DFT results

Calculations on tetragonal MgAl6SnSb8 (space group No. 111) with a learned potential, at 300 K with vibrations, on a structure that the potential relaxed and DFT didn't yield a mean atomic volume at T = 300 K from a machine-learned force field with lattice vibrations of 30.07 Å³ per atom.